Calculated properties

Q: What does rev-vdW-DF2 give for trigonal Cr$_2$PdTe$_6$ [P-31m] (uniaxially strained by -0.5% along [11-20])?
A: The mean transverse strain is 0.191 %.

Q: What does r²SCAN give for CaPt2AlSn [P4/nmm] (-1% uniaxial strain along [110])?
A: The mean transverse strain is 0.468 %.